Formula	Symmetry	System	Method	Remark	Result
m-ZrO₂(001) surface hydroxylated with 7.5 bridge-bonded OH per nm²	-	reaction O-HfCl3* + H2O → O-HfCl2(OH)* + HCl (co-reactant's ligand exchange; following O-H* + HfCl4 → O-HfCl3* + HCl; the grafted Hf is bonded to two O and one OH of the surface), lateral cell area of 1.07 nm²	rev-vdW-DF2//r2SCAN+rVV10	not checked against measurements; other bonds change too	reaction energy (from the separated reactants to the separated products) -0.03 eV; reaction energy (from the separated reactants to the adsorbed products, before desorption) -0.54 eV; desorption energy of the gaseous product 0.51 eV
fluorine-on-oxygen substitutional defect in amorphous indium-gallium-zinc oxide (In:Ga:Zn molar ratio of 4:1:1)	-	at an O site with original In–O bond lengths of 2.11, 2.11 and 2.11 Å	DFT-r2SCAN	a learned potential made the glass; not checked against measurements; one site in one model; may include the glass's own relaxation; in a larger cell the conduction band may take its electrons	transition level below conduction band (+1/-1) -1.06 eV
amorphous In-Ga oxide (In:Ga = 1:5)	-	O atom (neighbours Ga at 1.90 Å (which has 5 O), Ga at 1.91 Å (4 O), Ga at 1.92 Å (3 O); 3.11 Å from the defect) at an O vacancy (charge +1; the missing O was bonded to 3 Ga; nearest metals Ga at 1.7 Å, Ga at 2.7 Å, Ga at 2.7 Å, Ga at 3.2 Å and Ga at 3.3 Å)	LAK on r2SCAN geometries	not checked against measurements; a learned potential made the glass; this form is never the stable one in HSE06	isotropic ¹⁷O hyperfine coupling -56.2 MHz; principal ¹⁷O hyperfine value (smallest in size) -47.6 MHz; principal ¹⁷O hyperfine value (middle in size) -47.7 MHz; principal ¹⁷O hyperfine value (largest in size) -73.4 MHz
subsurface interstitial N under the Si-terminated ZrSi2(021) surface	-	axes c < a < b, 1.6 N atoms/nm², most stable site up to 2.58 Å deep	RPBE on rescaled rev-vdW-DF2 geometries	the same calculation in rev-vdW-DF2 missed its lab check on pure metals; a host atom moved far off its site	absorption energy (N taken from gaseous NH3 minus 3/2 H2, negative if exothermic) 1.31 eV; energy relative to N on the surface 1.15 eV
amorphous InGaZnO₄	-	O atom (bonded to 4 Zn; 3.21 Å from the defect) at an O vacancy (charge +2; the missing O was bonded to 2 Ga and 1 Zn; nearest metals Ga at 1.6 Å, Zn at 1.9 Å, Zn at 2.5 Å, Ga at 2.8 Å and Zn at 3.1 Å)	HSE06 on r2SCAN geometries	such values missed their lab check; a learned potential made the glass; includes a lasting rearrangement of the glass	quadrupole coupling C_Q of ¹⁷O -1.74 MHz
R-type MoSe₂ homobilayer switching from AbA BcB to AbA CaC stacking by interlayer sliding	-	with -4% biaxial strain applied, stacking notation starts at the bottom, capitals mark anions	rev-vdW-DF2	not checked against measurements; sensitive to the choice of valence shells	energy of a shear domain wall (Frenkel-Kontorova model) 0.978 eV/nm; energy of a tensile domain wall (Frenkel-Kontorova model) 1.546 eV/nm; width of a tensile domain wall (Frenkel-Kontorova model) 7.08 nm
4H-SiC	-	Zn substitutional on Si (Zn_{Si}), 4H polytype, charge -1, spin 1/2, on the hexagonal site of Si, about Cs symmetry, nucleus: C with 4 Si at 1.88 to 1.90 Å, 5.99 Å from the atom with the most spin, mean of 2 alike	r2SCAN on HSE06 geometries	-	net spin on the atom (in its Voronoi cell) 0.025 electrons
bare RuAl(110)	-	Si atom (in C6H15O3Si; bonded to 3 O, and to Ru of the surface) of reacted Si(OEt)4 (split into C6H15O3Si (on Al and Ru) and C2H5O (on Al and Ru)), coverage 1.00 per nm²	RPBE ΔSCF on r2SCAN+rVV10 geometries	not checked against measurements; other products may be lower	core-level Si 2p3/2 binding-energy shift (relative to Si bonded to 4 O in gaseous Si(OEt)4, after adding the adsorbate-free surface's work function) -1.44 eV
initially clean Ir(111) after adsorption of 5.2 Cl atoms per nm²	-	A = 0.76 nm² per surface cell	RPBE//r2SCAN+rVV10	r2SCAN+rVV10 missed its lab check on level shifts	work function 4.67 eV; change in work function from the unmodified surface -0.69 eV
rutile SnO2	P42/mnm	Ti on Sn's site, neutral, 1e20 defects/cm³	HSE06 (partly with r2SCAN force constants) + T-matrix and Boltzmann transport	the same calculation in r2SCAN missed its lab check	mean phonon-defect scattering rate (1.5 THz) 0.33 ns⁻¹; mean phonon-defect scattering rate (2 THz) 1.0 ns⁻¹; mean phonon-defect scattering rate (3 THz) 7.7 ns⁻¹; mean phonon-defect scattering rate (4 THz) 14 ns⁻¹; mean phonon-defect scattering rate (6 THz) 39 ns⁻¹; mean phonon-defect scattering rate (8 THz) 71 ns⁻¹
bilayer of H-MoSTe (Te-Mo-S from the bottom) on MoSe2 midway between AbA BaB and AbA CbC stacking	-	site letters run upward, cations lowercase and anions uppercase, layers constrained to equal in-plane lattice constants	optB86b-vdW	not checked against measurements	electrostatic potential step (vacuum above minus below) -1315.3 mV
amorphous In2O3	-	O atom (bonded to 3 In; 3.57 Å from the defect) at interstitial H (charge +1; as a hydroxyl; nearest metals In at 2.7 Å, In at 2.8 Å, In at 3.1 Å, In at 3.2 Å and In at 3.2 Å)	LAK on r2SCAN geometries	such values missed their lab check; a learned potential made the glass; includes a lasting rearrangement of the glass	quadrupole coupling C_Q of ¹⁷O 4.25 MHz
amorphous In-Zn oxide (In:Zn = 1:3)	-	Zn atom (neighbours O at 1.91, 1.94, 1.96 and 1.98 Å; nearest metal Zn at 2.91 Å; 2.41 Å from the defect) at interstitial H (charge +1; as a hydroxyl; nearest metals Zn at 2.4 Å, Zn at 2.4 Å, Zn at 2.5 Å, Zn at 2.9 Å and Zn at 2.9 Å)	LAK on r2SCAN geometries	such values missed their lab check; a learned potential made the glass	quadrupole coupling C_Q of ⁶⁷Zn 7.8 MHz; field-gradient asymmetry η 0.39
free-standing (111) slab of cubic (Fm-3m) HfO₂ with 2 cation layers	-	without adsorbed species	one-shot HSE06 on r2SCAN+rVV10 orbitals and geometries	not checked against measurements	surface energy (mean of both faces) 0.95 J/m²; energy relative to the bulk monoclinic (P21/c) phase 890.7 meV per cation; energy of the crystal that it was cut from relative to the bulk monoclinic (P21/c) phase 238.1 meV per cation
LaNiC2	Amm2	r2SCAN structure, axes a < b < c	HSE06 + Boltzmann transport with a constant mean free path	the same calculation in r2SCAN missed its lab check; so anisotropic that a polycrystal's value can lie far from the mean	apparent carrier density from the size of the mean Hall coefficient at 295 K 5.86 ×10²² cm⁻³; Hall mobility at 295 K per nm of mean free path 0.582 cm²/(V s)
W/o-Hf₀.₅Zr₀.₅O₂/W stack in short circuit ((001)-oriented Pca2_1 film, (110)-oriented metal)	-	8 cation planes thick, ordered alloy, bcc W strained to fit the film, abrupt single-domain model, polarization counted from cubic fluorite, with 1/2 O removed for each outermost cation at its top interface, polarized away from the top interface	RPBE on r2SCAN+rVV10 geometries	not checked against measurements	out-of-plane electric field in the film (negative if it opposes the polarization) 1.6 MV/cm